SnTe3 (tin telluride) [P4/mmm], (110)-oriented surface, d_slab = 18.9 Å
functional: HSE06
calculated band gap: 0.0 eV